Ba4Hf3SnO12 (space group P4/mmm) | LAK | calculated energy band gap: 3.56 eV
HfPbGe2O8 (space group Cmmm), on the lattice of HfSnGe2O8 | HSE06 | calculated energy band gap: 2.98 eV